At the r2SCAN+rVV10 level, adsorbed NH2 on a fluorinated monoclinic HfO2 (-111) surface carrying 18.3 F atoms per nm² (0.76 intact molecules per nm²) (remark: the surface is metastable, as it has a lower form; a bond of the surface opens) shows a net Bader charge on the adsorbate of 0.09 e, a vacuum level shift on adsorption of -0.49 eV and a magnitude of the adsorbate's Hirshfeld spin moment of 0.90 μB.
According to r2SCAN+rVV10//rev-vdW-DF2, an adlayer of atomic H on N-terminated ε-TaN(10-11) (1.12 nm² cell) (remark: not checked against measurements) has a mean formation energy per adsorbate (23.2 per nm², against H2(g)) of -0.42 eV.